Formula & Symmetry & Method & Mixing energy relative to ZrSn$_3$Se$_8$ and ZrSn$_3$S$_8$ in the P-3m1 structure [meV atom⁻¹] \\
\hline
ZrSn$_3$Se$_3$S$_5$ & P1 & r²SCAN+D3(BJ) & 9.361 \\